{"compound": "O-deficient, Al-doped monoclinic Hf₀.₅Zr₀.₅O₂ (P21/c), 6.25% of cation sites holding Al and 1.56% of O sites empty for charge neutrality", "system": "lattice-matched to the polar phase's (001) plane under -2% biaxial strain, own minimum-energy orientation, cation disorder from a single Hf₁₅Zr₁₅Al₂O₆₃ SQS", "method": "PBEsol", "remark": "not checked against measurements", "total energy relative to the ferroelectric orthorhombic (Pca2_1) film [meV per formula unit]": -39.0}
{"compound": "polar orthorhombic (Pca21) Hf₀.₅Zr₀.₅O₂ with Gd on 6.25% of the cation sites and compensating vacancies on 1.56% of the O sites", "system": "lattice-matched to the polar phase's (001) plane under +1% biaxial strain, own minimum-energy orientation, cation disorder from a single Hf₁₅Zr₁₅Gd₂O₆₃ SQS", "method": "PBEsol", "remark": "not checked against measurements", "total energy relative to the ferroelectric orthorhombic (Pca2_1) film [meV per formula unit]": -5.1}
{"compound": "monoclinic (P21/c) ZrO2 with Y on 6.25% of the cation sites and Nb on 6.25% of the cation sites", "system": "clamped to the polar phase's (001) plane at -2% biaxial strain, in its own lowest orientation, one quasi-random Zr28Y2Nb2O64 cell", "method": "PBEsol", "remark": "not checked against measurements", "total energy relative to the ferroelectric orthorhombic (Pca2_1) film [meV per formula unit]": -35.9}
{"compound": "tetragonal (P42/nmc) Hf0.5Zr0.5O2 with Ca on 3.12% of the cation sites and compensating vacancies on 1.56% of the O sites", "system": "clamped to the polar phase's (111) plane at +2% biaxial strain, in its own lowest orientation, one quasi-random Zr16Hf15CaO63 cell", "method": "PBEsol", "remark": "the same calculation in r2SCAN+rVV10 missed its lab check; the tetragonal cell is distorted, and is tetragonal only on average", "total energy relative to the ferroelectric orthorhombic (Pca2_1) film [meV per formula unit]": 12.8}
{"compound": "cerium-doped HfO₂, antipolar orthorhombic phase (Pbca), dopant concentration 6.25% of cation sites", "system": "lattice-matched to the polar phase's (001) plane under +2% biaxial strain, own minimum-energy orientation, cation disorder from a single Hf₃₀Ce₂O₆₄ SQS", "method": "HSE06 on r2SCAN+rVV10 geometries", "remark": "not checked against measurements", "total energy relative to the ferroelectric orthorhombic (Pca2_1) film [meV per formula unit]": -9.5}
{"compound": "antipolar orthorhombic (Pbca) Hf0.5Zr0.5O2 with Sc on 6.25% of the cation sites and compensating vacancies on 1.56% of the O sites", "system": "clamped to the polar phase's (001) plane at 0% biaxial strain, in its own lowest orientation, one quasi-random Hf15Zr15Sc2O63 cell", "method": "PBEsol", "remark": "not checked against measurements", "total energy relative to the ferroelectric orthorhombic (Pca2_1) film [meV per formula unit]": -9.8}
{"compound": "polar o-Hf₀.₅Zr₀.₅O₂ with 6.25% of the cations replaced by Ti", "system": "lattice-matched to the polar phase's (001) plane under +3% biaxial strain, own minimum-energy orientation, cation disorder from a single Hf₁₅Zr₁₅Ti₂O₆₄ SQS", "method": "LDA", "remark": "not checked against measurements", "total energy relative to the ferroelectric orthorhombic (Pca2_1) film [meV per formula unit]": -19.3}
{"compound": "antipolar orthorhombic (Pbca) ZrO2 with Ge on 6.25% of the cation sites", "system": "clamped to the polar phase's (001) plane at +1% biaxial strain, in its own lowest orientation, one quasi-random Zr30Ge2O64 cell", "method": "PBEsol", "remark": "not checked against measurements", "total energy relative to the ferroelectric orthorhombic (Pca2_1) film [meV per formula unit]": 24.8}
{"compound": "tetragonal (P42/nmc) ZrO2 with Mg on 3.12% of the cation sites and compensating vacancies on 1.56% of the O sites", "system": "clamped to the polar phase's (001) plane at -3% biaxial strain, in its own lowest orientation, one quasi-random Zr31MgO63 cell", "method": "HSE06 on r2SCAN+rVV10 geometries", "remark": "the same calculation in r2SCAN+rVV10 missed its lab check", "total energy relative to the ferroelectric orthorhombic (Pca2_1) film [meV per formula unit]": -14.2}
{"compound": "Al-doped, O-deficient tetragonal ZrO₂ (P42/nmc) with Al on 6.25% of cation sites and compensating vacancies on 1.56% of O sites", "system": "lattice-matched to the polar phase's (001) plane under -2% biaxial strain, own minimum-energy orientation, cation disorder from a single Zr₃₀Al₂O₆₃ SQS", "method": "LDA", "remark": "the same calculation in r2SCAN+rVV10 missed its lab check", "total energy relative to the ferroelectric orthorhombic (Pca2_1) film [meV per formula unit]": -25.7}
{"compound": "defective monoclinic HfO₂ (P21/c) containing non-charge-compensated O vacancies, 1.56% of O sites", "system": "pseudomorphic to the polar phase's (001) plane biaxially strained by +2%, adopting its own minimum-energy orientation, Hf₃₂O₆₃ cell", "method": "PBEsol", "remark": "not checked against measurements", "total energy relative to the ferroelectric orthorhombic (Pca2_1) film [meV per formula unit]": -86.3}
{"compound": "monoclinic (P21/c) HfO2 with Ba on 3.12% of the cation sites and compensating vacancies on 1.56% of the O sites", "system": "clamped to the polar phase's (111) plane at +2% biaxial strain, in its own lowest orientation, one quasi-random Hf31BaO63 cell", "method": "HSE06 on r2SCAN+rVV10 geometries", "remark": "not checked against measurements", "total energy relative to the ferroelectric orthorhombic (Pca2_1) film [meV per formula unit]": 1.2}
{"compound": "O-deficient, Y-doped monoclinic Hf₀.₅Zr₀.₅O₂ (P21/c), 6.25% of cation sites holding Y and 1.56% of O sites empty for charge neutrality", "system": "lattice-matched to the polar phase's (111) plane under +1% biaxial strain, own minimum-energy orientation, cation disorder from a single Hf₁₅Zr₁₅Y₂O₆₃ SQS", "method": "PBEsol", "remark": "not checked against measurements; the monoclinic phase is strongly distorted", "total energy relative to the ferroelectric orthorhombic (Pca2_1) film [meV per formula unit]": 47.8}
{"compound": "antipolar Pbca phase of ZrO₂ with Ba substituted on 3.12% of the cation sites and 1.56% of the O sites vacant for charge compensation", "system": "lattice-matched to the polar phase's (001) plane under +1% biaxial strain, own minimum-energy orientation, cation disorder from a single Zr₃₁BaO₆₃ SQS", "method": "PBEsol", "remark": "not checked against measurements", "total energy relative to the ferroelectric orthorhombic (Pca2_1) film [meV per formula unit]": -16.0}
{"compound": "polar orthorhombic (Pca21) Hf₀.₅Zr₀.₅O₂ with La on 6.25% of the cation sites and compensating vacancies on 1.56% of the O sites", "system": "lattice-matched to the polar phase's (001) plane under -1% biaxial strain, own minimum-energy orientation, cation disorder from a single Hf₁₅Zr₁₅La₂O₆₃ SQS", "method": "PBEsol", "remark": "not checked against measurements", "total energy relative to the ferroelectric orthorhombic (Pca2_1) film [meV per formula unit]": 0.0}
{"compound": "polar o-ZrO₂ with 6.25% of the cations replaced by Ce", "system": "lattice-matched to the polar phase's (111) plane under +2% biaxial strain, own minimum-energy orientation, cation disorder from a single Zr₃₀Ce₂O₆₄ SQS", "method": "LDA", "remark": "not checked against measurements", "total energy relative to the ferroelectric orthorhombic (Pca2_1) film [meV per formula unit]": 0.0}
{"compound": "Sr-doped, O-deficient tetragonal ZrO₂ (P42/nmc) with Sr on 3.12% of cation sites and compensating vacancies on 1.56% of O sites", "system": "lattice-matched to the polar phase's (111) plane under +2% biaxial strain, own minimum-energy orientation, cation disorder from a single Zr₃₁SrO₆₃ SQS", "method": "HSE06 on r2SCAN+rVV10 geometries", "remark": "the same calculation in r2SCAN+rVV10 missed its lab check; the tetragonal cell is distorted, and is tetragonal only on average", "total energy relative to the ferroelectric orthorhombic (Pca2_1) film [meV per formula unit]": 5.2}
{"compound": "HfO₂ in the orthorhombic Pbcn structure with 6.25% Al on the cation sublattice and 1.56% charge-compensating vacancies on the O sublattice", "system": "lattice-matched to the polar phase's (001) plane under -3% biaxial strain, own minimum-energy orientation, cation disorder from a single Hf₃₀Al₂O₆₃ SQS", "method": "r2SCAN", "remark": "not checked against measurements", "total energy relative to the ferroelectric orthorhombic (Pca2_1) film [meV per formula unit]": -53.6}
{"compound": "antipolar orthorhombic (Pbca) ZrO2 with Y on 6.25% of the cation sites and compensating vacancies on 1.56% of the O sites", "system": "clamped to the polar phase's (001) plane at +2% biaxial strain, in its own lowest orientation, one quasi-random Zr30Y2O63 cell", "method": "r2SCAN", "remark": "not checked against measurements", "total energy relative to the ferroelectric orthorhombic (Pca2_1) film [meV per formula unit]": -11.6}
{"compound": "silicon-doped ZrO₂, antipolar orthorhombic phase (Pbca), dopant concentration 6.25% of cation sites", "system": "lattice-matched to the polar phase's (001) plane under -2% biaxial strain, own minimum-energy orientation, cation disorder from a single Zr₃₀Si₂O₆₄ SQS", "method": "PBEsol", "remark": "not checked against measurements", "total energy relative to the ferroelectric orthorhombic (Pca2_1) film [meV per formula unit]": 3.2}
{"compound": "polar o-ZrO₂ with 6.25% of the cations replaced by Ti", "system": "lattice-matched to the polar phase's (111) plane under -2% biaxial strain, own minimum-energy orientation, cation disorder from a single Zr₃₀Ti₂O₆₄ SQS", "method": "LDA", "remark": "not checked against measurements", "total energy relative to the ferroelectric orthorhombic (Pca2_1) film [meV per formula unit]": -0.4}
{"compound": "polar o-Hf₀.₅Zr₀.₅O₂ with 6.25% of the cations replaced by Ge", "system": "lattice-matched to the polar phase's (111) plane under +1% biaxial strain, own minimum-energy orientation, cation disorder from a single Hf₁₅Zr₁₅Ge₂O₆₄ SQS", "method": "PBEsol", "remark": "not checked against measurements", "total energy relative to the ferroelectric orthorhombic (Pca2_1) film [meV per formula unit]": 0.0}
{"compound": "ZrO₂ (T phase, P42/nmc symmetry)", "system": "pinned to the (001) surface mesh of the polar phase at -2% biaxial strain, own lowest-energy film orientation", "method": "r2SCAN", "remark": "the same calculation in r2SCAN+rVV10 missed its lab check", "total energy relative to the ferroelectric orthorhombic (Pca2_1) film [meV per formula unit]": 23.3}
{"compound": "O-deficient, Sc-doped monoclinic ZrO₂ (P21/c), 6.25% of cation sites holding Sc and 1.56% of O sites empty for charge neutrality", "system": "lattice-matched to the polar phase's (001) plane under 0% biaxial strain, own minimum-energy orientation, cation disorder from a single Zr₃₀Sc₂O₆₃ SQS", "method": "PBEsol", "remark": "not checked against measurements", "total energy relative to the ferroelectric orthorhombic (Pca2_1) film [meV per formula unit]": -46.0}
{"compound": "Ca-doped, O-deficient tetragonal ZrO₂ (P42/nmc) with Ca on 3.12% of cation sites and compensating vacancies on 1.56% of O sites", "system": "lattice-matched to the polar phase's (111) plane under -1% biaxial strain, own minimum-energy orientation, cation disorder from a single Zr₃₁CaO₆₃ SQS", "method": "LDA", "remark": "the same calculation in r2SCAN+rVV10 missed its lab check", "total energy relative to the ferroelectric orthorhombic (Pca2_1) film [meV per formula unit]": -10.7}
{"compound": "Mg-doped, O-deficient tetragonal Hf₀.₅Zr₀.₅O₂ (P42/nmc) with Mg on 3.12% of cation sites and compensating vacancies on 1.56% of O sites", "system": "lattice-matched to the polar phase's (111) plane under +2% biaxial strain, own minimum-energy orientation, cation disorder from a single Zr₁₆Hf₁₅MgO₆₃ SQS", "method": "PBEsol", "remark": "the same calculation in r2SCAN+rVV10 missed its lab check; the tetragonal cell is distorted, and is tetragonal only on average", "total energy relative to the ferroelectric orthorhombic (Pca2_1) film [meV per formula unit]": 10.4}
{"compound": "titanium-doped HfO₂, antipolar orthorhombic phase (Pbca), dopant concentration 6.25% of cation sites", "system": "lattice-matched to the polar phase's (001) plane under -2% biaxial strain, own minimum-energy orientation, cation disorder from a single Hf₃₀Ti₂O₆₄ SQS", "method": "PBEsol", "remark": "not checked against measurements", "total energy relative to the ferroelectric orthorhombic (Pca2_1) film [meV per formula unit]": -41.4}
{"compound": "Mg-doped, O-deficient tetragonal HfO₂ (P42/nmc) with Mg on 3.12% of cation sites and compensating vacancies on 1.56% of O sites", "system": "lattice-matched to the polar phase's (111) plane under 0% biaxial strain, own minimum-energy orientation, cation disorder from a single Hf₃₁MgO₆₃ SQS", "method": "PBEsol", "remark": "the same calculation in r2SCAN+rVV10 missed its lab check; the tetragonal cell is distorted, and is tetragonal only on average", "total energy relative to the ferroelectric orthorhombic (Pca2_1) film [meV per formula unit]": 46.2}
{"compound": "O-deficient, Sr-doped monoclinic HfO₂ (P21/c), 3.12% of cation sites holding Sr and 1.56% of O sites empty for charge neutrality", "system": "lattice-matched to the polar phase's (001) plane under 0% biaxial strain, own minimum-energy orientation, cation disorder from a single Hf₃₁SrO₆₃ SQS", "method": "HSE06 on r2SCAN+rVV10 geometries", "remark": "not checked against measurements", "total energy relative to the ferroelectric orthorhombic (Pca2_1) film [meV per formula unit]": -44.9}
{"compound": "Si-doped t-Hf₀.₅Zr₀.₅O₂ (P42/nmc, 6.25% Si on cation sites)", "system": "lattice-matched to the polar phase's (001) plane under -2% biaxial strain, own minimum-energy orientation, cation disorder from a single Hf₁₅Zr₁₅Si₂O₆₄ SQS", "method": "PBEsol", "remark": "the same calculation in r2SCAN+rVV10 missed its lab check; the tetragonal cell is distorted, and is tetragonal only on average", "total energy relative to the ferroelectric orthorhombic (Pca2_1) film [meV per formula unit]": -34.6}
{"compound": "polar orthorhombic (Pca21) HfO2 with uncompensated vacancies on 3.12% of the O sites", "system": "clamped to the polar phase's (001) plane at 0% biaxial strain, in its own lowest orientation, Hf32O62 cell", "method": "PBEsol", "remark": "not checked against measurements", "total energy relative to the ferroelectric orthorhombic (Pca2_1) film [meV per formula unit]": 0.0}
{"compound": "tetragonal (P42/nmc) HfO2", "system": "clamped to the polar phase's (101) plane at +1% biaxial strain, in its own lowest orientation", "method": "HSE06 on r2SCAN+rVV10 geometries", "remark": "the same calculation in r2SCAN+rVV10 missed its lab check", "total energy relative to the ferroelectric orthorhombic (Pca2_1) film [meV per formula unit]": 75.3}